DFT results

We ran HSE06 hybrid DFT on a (110) slab of half-Heusler ScPdSb (F-43m) (11.1 Å thin film) and found that its electron affinity (EA) is 3.70 eV.
We ran DFT (PBE) on a (100) slab of Ru2CoCuAl2 (Cmmm) (4.1 Å thin film) and found that its surface formation energy is 2.05 J/m2.
When a Hf-for-Ta substitution in TaNbN2 (P-6m2) (on 1 of 9 sublattice sites) is calculated with r2SCAN+SOC (remark: doubtful: it includes the strain energy of another functional's geometry), the energy of substitution is -0.99 eV.
When LiCoSc2 (Fm-3m) is calculated with r2SCAN meta-GGA, the average DOS within approximately ±0.4 eV of the Fermi level is 0.633 states/eV per atom.
We ran r2SCAN+D3(BJ) on a Cl-for-Se substitution (site 1 of 3) in nevskite (bismuth monoselenide) (on 1 of 18 sublattice sites) and found that its energy of substitution is -0.02 eV.
When a (111)-oriented slab of Ag2O (disilver oxide) (≈11-Å-thick layer) is calculated with DFT (PBE), the electron affinity (EA) is 4.56 eV.
We ran SCAN on the (010) surface of Ta2O5 (Cmmm) (13.1 Å film) and found that its calculated electronic band gap is 1.32 eV. As measured, bulk Ta2O5 (phase not stated) has a band gap of 4.2 eV (300 K).
We ran WC on AuCuSn2 (P-3m1) and found that its E_f is -0.07 eV atom⁻¹.
When a (110)-oriented slab of Na2Te (disodium telluride) (~8 Å thick, outermost Na replaced by Ag) is calculated with r2SCAN meta-GGA, the calculated electronic band gap is 0.59 eV.
We ran DFT (PBEsol) on a (010) slab of HfTiGe2 (P21/m) (5.7 Å thin film) and found that its surface formation energy is 1.71 J/m2.
When the (100) surface of Zr5CN4 (C2/m) (4.7 Å film) is calculated with DFT (PBEsol), the ⟨d_NN⟩ is 2.095 angstrom, the film thickness t from the outermost nuclear positions is 3.312 angstrom and the shortest nearest-neighbor distance is 2.042 angstrom.
When a (001) slab of MgZnO2 (I41/amd) (6.5 Å thin film) is calculated with DFT (PBE), the electron affinity (EA) is 3.34 eV.
We ran DFT (PBE) on a (11-20) slab of MgNiO2 (R-3m) (6.0 Å thin film) and found that its workfunction is 4.15 eV.
When a N-for-O substitution in Ca3SiO (Imma) (N doping level: 25%) is calculated with PW91, the calculated ε(lowest unoccupied) − ε(highest occupied) is 0.000 eV.
When Ga4AlP3Sb2 (Cm) is calculated with DFT-LDA, the volume per atom is 22.9 A^3/atom.
When a (10-10) slab of TaCu (R-3m) (5.6 Å thin film) is calculated with DFT (PBE), the average DOS within approximately ±0.2 eV of the Fermi level is 0.876 states/eV per atom.